r²SCAN predicts that Ba3In5 in #63 has a mean atoms-in-molecules (AIM) basin volume for Ba of 31.6 Å3 and a mean atoms-in-molecules (AIM) basin volume for In of 36.7 Å3.
r²SCAN predicts that HfPdPt2 in #123 has a mean atoms-in-molecules (AIM) basin volume for Hf of 11.7 Å3, a mean atoms-in-molecules (AIM) basin volume for Pd of 15.5 Å3 and a mean atoms-in-molecules (AIM) basin volume for Pt of 18.4 Å3.
r²SCAN+rVV10 predicts that Rb4IBr3 in #65 has a mean atoms-in-molecules (AIM) basin volume for Rb of 30.0 Å3, a mean atoms-in-molecules (AIM) basin volume for I of 61.0 Å3 and a mean atoms-in-molecules (AIM) basin volume for Br of 50.0 Å3.
r²SCAN predicts that Sr5Mg4Ga4 in #87 has a mean atoms-in-molecules (AIM) basin volume for Sr of 24.5 Å3, a mean atoms-in-molecules (AIM) basin volume for Mg of 12.0 Å3 and a mean atoms-in-molecules (AIM) basin volume for Ga of 50.6 Å3.
r²SCAN predicts that Mg2MnGaN4 in #31 has a mean atoms-in-molecules (AIM) basin volume for Mg of 5.2 Å3, a mean atoms-in-molecules (AIM) basin volume for Mn of 8.1 Å3, a mean atoms-in-molecules (AIM) basin volume for Ga of 9.7 Å3 and a mean atoms-in-molecules (AIM) basin volume for N of 16.3 Å3.
r²SCAN gives Y4RuAl in #15 a mean atoms-in-molecules (AIM) basin volume for Y of 21.6 Å3, a mean atoms-in-molecules (AIM) basin volume for Ru of 31.9 Å3 and a mean atoms-in-molecules (AIM) basin volume for Al of 43.1 Å3.
r²SCAN+rVV10 gives C12H32Er2O22 in #2 a mean atoms-in-molecules (AIM) basin volume for Er of 11.9 Å3, a mean atoms-in-molecules (AIM) basin volume for H of 3.4 Å3, a mean atoms-in-molecules (AIM) basin volume for C of 6.7 Å3 and a mean atoms-in-molecules (AIM) basin volume for O of 16.2 Å3.
r²SCAN predicts that Ca6Au3Ge5 in Cm has a mean atoms-in-molecules (AIM) basin volume for Ca of 14.6 Å3, a mean atoms-in-molecules (AIM) basin volume for Au of 27.8 Å3 and a mean atoms-in-molecules (AIM) basin volume for Ge of 31.3 Å3.